Calculated properties

According to HISS, hydrogen interstitial close to the amorphous HfO<sub>2</sub>/amorphous In<sub>2</sub>O<sub>3</sub> interface (2.1 Å from interface 1 in a-HfO<sub>2</sub>, bonded to 1 O for q = +1 and to 2 Hf + 1 In for q = -1) (remark: one site in one model; shallow levels aren't counted) has a most stable charge state over the full E<sub>F</sub> range of the a-In<sub>2</sub>O<sub>3</sub> bandgap of 1 e.